Calculated properties

AuTeBr7 (P-1) | r2SCAN+D4 | density ρ 4.73 g cm⁻³ | energy relative to the most stable decomposition products 14 meV atom⁻¹
ScAl3O6 (R3) | r2SCAN | density ρ 4.01 g cm⁻³ | energy relative to the most stable decomposition products 56 meV atom⁻¹ | E_coh 6.57 eV atom⁻¹
P6S19 (P1) | r2SCAN+D4 | density ρ 1.98 g cm⁻³ | energy relative to the most stable decomposition products 156 meV atom⁻¹
MnTi3O6 (P1) | r2SCAN+U | density ρ 4.52 g cm⁻³ | energy relative to the most stable decomposition products 17 meV atom⁻¹
Li2CrO4 (Fd-3m) | r2SCAN | density ρ 3.18 g cm⁻³ | energy relative to the most stable decomposition products 23 meV atom⁻¹ | E_coh 4.69 eV atom⁻¹ [measured: Li2CrO4 (phenacite structure, R-3): density = 2.426 g/cm³]
OsBe2B3 (R3m) | r2SCAN | density ρ 8.81 g cm⁻³ | E_coh 5.60 eV atom⁻¹ | N(E_F) 0.22 per eV per atom
Ta4Mo5 (P-3m1) | r2SCAN | density ρ 13.45 g cm⁻³ | energy relative to the most stable decomposition products -92 meV atom⁻¹ | E_coh 6.86 eV atom⁻¹ | N(E_F) 0.50 per eV per atom
NiSbO4 (Cmmm) | r2SCAN | density ρ 6.48 g cm⁻³ | energy relative to the most stable decomposition products 82 meV atom⁻¹ | E_coh 4.38 eV atom⁻¹ | N(E_F) 0.23 per eV per atom
Li4NiRh3O8 (R-3m) | r2SCAN | density ρ 5.89 g cm⁻³ | energy relative to the most stable decomposition products -1 meV atom⁻¹ | E_coh 4.59 eV atom⁻¹ | N(E_F) 0.12 per eV per atom
Cu2TcBr6 (R-3) | r2SCAN+rVV10 | density ρ 5.18 g cm⁻³ | energy relative to the most stable decomposition products -5 meV atom⁻¹ | E_coh 3.12 eV atom⁻¹
Fe3Ni (Pm-3m) | r2SCAN | density ρ 8.08 g cm⁻³ | energy relative to the most stable decomposition products 27 meV atom⁻¹ | E_coh 4.70 eV atom⁻¹ | N(E_F) 0.77 per eV per atom
CsVF3 (R-3m) | r2SCAN+U | density ρ 4.66 g cm⁻³ | energy relative to the most stable decomposition products 7 meV atom⁻¹
CuMoCl4 (P21/c) | r2SCAN+U+rVV10 | density ρ 3.80 g cm⁻³ | energy relative to the most stable decomposition products 68 meV atom⁻¹
HoAu4 (I4/m) | PBE | density ρ 16.34 g cm⁻³ | energy relative to the most stable decomposition products -16 meV atom⁻¹ | N(E_F) 0.31 per eV per atom
ZrNbSb (I4/mmm) | r2SCAN | density ρ 7.99 g cm⁻³ | energy relative to the most stable decomposition products -28 meV atom⁻¹ | E_coh 5.52 eV atom⁻¹ | N(E_F) 0.58 per eV per atom
alpha-HfNBr | r2SCAN+rVV10 | density ρ 7.18 g cm⁻³ | energy relative to the most stable decomposition products 22 meV atom⁻¹ | E_coh 6.25 eV atom⁻¹
HgF (I4/mmm) | r2SCAN+D4 | density ρ 10.04 g cm⁻³ | energy relative to the most stable decomposition products -103 meV atom⁻¹ [measured: density = 8.73 g/cm³ (288 K)]
Sr2NbMoO6 (P4/mbm) | r2SCAN | density ρ 5.92 g cm⁻³ | energy relative to the most stable decomposition products 16 meV atom⁻¹ | E_coh 6.17 eV atom⁻¹ | N(E_F) 0.12 per eV per atom
Rb2PdF5 (P4/mmm) | r2SCAN | density ρ 4.01 g cm⁻³ | energy relative to the most stable decomposition products 3 meV atom⁻¹ | E_coh 3.60 eV atom⁻¹
Ce4B2Cl5 (Immm) | r2SCAN | density ρ 4.48 g cm⁻³ | energy relative to the most stable decomposition products 48 meV atom⁻¹ | E_coh 4.93 eV atom⁻¹ | N(E_F) 0.24 per eV per atom
LiNbIrGa (F-43m) | r2SCAN | density ρ 10.45 g cm⁻³ | energy relative to the most stable decomposition products -91 meV atom⁻¹ | E_coh 5.16 eV atom⁻¹
Nb7Cu6 (R-3m) | r2SCAN | density ρ 8.80 g cm⁻³ | energy relative to the most stable decomposition products 31 meV atom⁻¹ | E_coh 5.24 eV atom⁻¹ | N(E_F) 0.80 per eV per atom
Cu2PtCl6 (C2/m) | r2SCAN+rVV10 | density ρ 4.38 g cm⁻³ | energy relative to the most stable decomposition products 26 meV atom⁻¹ | E_coh 3.18 eV atom⁻¹
LuTa2VB8 (P6/mmm) | r2SCAN | density ρ 10.19 g cm⁻³ | E_coh 7.00 eV atom⁻¹ | N(E_F) 0.22 per eV per atom
AgCrSe2 (R-3m) | r2SCAN+rVV10 | density ρ 6.75 g cm⁻³ | energy relative to the most stable decomposition products 22 meV atom⁻¹ | E_coh 3.63 eV atom⁻¹
YPtGe3 (Cmmm) | r2SCAN | density ρ 8.44 g cm⁻³ | energy relative to the most stable decomposition products 85 meV atom⁻¹ | E_coh 4.95 eV atom⁻¹ | N(E_F) 0.24 per eV per atom
Ce2RhPt4Si3 (Ibam) | r2SCAN | density ρ 11.50 g cm⁻³ | energy relative to the most stable decomposition products 6 meV atom⁻¹ | E_coh 6.16 eV atom⁻¹ | N(E_F) 0.60 per eV per atom
LaRh2P2 (I4/mmm) | r2SCAN | density ρ 7.59 g cm⁻³ | energy relative to the most stable decomposition products 58 meV atom⁻¹ | E_coh 5.49 eV atom⁻¹ | N(E_F) 0.84 per eV per atom
LaPt (P63/mmc) | r2SCAN | density ρ 10.42 g cm⁻³ | E_coh 6.02 eV atom⁻¹ | N(E_F) 0.575 per eV per atom
ordered K0.5Li0.5MnAs (P4/nmm) | r2SCAN | density ρ 3.95 g cm⁻³ | E_coh 3.14 eV atom⁻¹
Mn2Ni2Be (I4/mmm) | r2SCAN+rVV10 | density ρ 7.17 g cm⁻³ | energy relative to the most stable decomposition products 41 meV atom⁻¹ | E_coh 4.39 eV atom⁻¹ | N(E_F) 0.65 per eV per atom
VNiH3 (Cmcm), ISPIN = 1 | r2SCAN | density ρ 5.76 g cm⁻³ | E_coh 3.35 eV atom⁻¹ | N(E_F) 0.357 per eV per atom